{"formula": "α-cristobalite SiO2(101) with 4.9 single silanols per nm²", "case": "reaction OH* + aniline → NHPh* + H2O, 1.63 nm² cell, gas at 10 Pa", "xc": "transition-state theory on HSE06-D3(BJ)//r2SCAN+rVV10", "remark": "r2SCAN+rVV10 missed its lab check on sticking probabilities", "Arrhenius activation energy at 250 °C, relative to the adsorbed state [eV]": 1.64, "base-10 logarithm of the unimolecular rate constant from the adsorbed state in s⁻¹ at 250 °C": -4.0, "log10 of the reverse rate constant in s⁻¹ at 250 °C": 3.9, "log10 of the reactive sticking probability at 250 °C": -13.7}